Simulation summary

NaMgCuF6(11-20) surface in P312, No. 149, 10.3 Å film by r2SCAN+rVV10 (remark: doubtful: the run may have ended in a false, metastable or unconverged electronic or spin state) => surface energy 0.9 J/m²
Pu2Ni2In(100) surface in P4/mbm, No. 127, 10.6 Å film by HSEsol (remark: not the ground state; doubtful: it includes the strain energy of another functional's geometry) => surface energy 1.4 J/m²
VWGe4(101) surface in P4/mmm, No. 123, 9.1 Å film by HSE06 (remark: doubtful: it includes the strain energy of another functional's geometry) => surface energy 1.8 J/m²
Pd2PtGe2(010) surface in Cmc21, No. 36, 13.6 Å film by SevenNet-l3i5 (machine-learned potential) => surface energy 0.8 J/m²
Ti2MoFe(110) surface in P4/mmm, No. 123, 4.3 Å film by HISS (remark: doubtful: it includes the strain energy of another functional's geometry) => surface energy 2.8 J/m²
In2GaSb3(001) surface in C2/m, No. 12, 16.8 Å film by PET-OMAD-S (machine-learned potential) => surface energy 0.3 J/m²
GaAl4AsSb4 in R3m, (11-20) surface, 4.3 Å film by HISS (remark: doubtful: it includes the strain energy of another functional's geometry) => surface energy 0.5 J/m²
TiWNi2Si2 in P21/m, (100) surface, 12.1 Å film by SevenNet-0 (machine-learned potential) => surface energy 2.3 J/m²
Bi3TeSe3(010) surface in P21/m, No. 11, 6.1 Å film by HSE06 (remark: doubtful: it includes the strain energy of another functional's geometry) => surface energy 0.3 J/m²
Sc2CoSi2 in C2/m, (010) surface, 7.8 Å film by r2SCAN => surface energy 2.1 J/m²
CaScSe2(100) surface in P4/nmm, No. 129, 6.0 Å film by PET-MAD-S 1.6 (machine-learned potential) => surface energy 0.9 J/m²
Zr3RhPd2Al3 in P-62m, (10-10) surface, 12.4 Å film by r2SCAN => surface energy 2.0 J/m²
Zr4CoAg(101) surface in P4/mcc, No. 124, 4.1 Å film by r2SCAN+rVV10 => surface energy 1.9 J/m²
Ca2CuO3 in Immm, (100) surface, 4.8 Å film by HSEsol (remark: doubtful: it includes the strain energy of another functional's geometry) => surface energy 1.8 J/m²
Ti3Ir(110) surface in Fm-3m, No. 225, 11.0 Å film by PET-OMAD-S (machine-learned potential) => surface energy 2.0 J/m²
CaLa2Ru(100) surface in C2/m, No. 12, 12.6 Å film by PET-MAD-S 1.6 (machine-learned potential) => surface energy 0.4 J/m²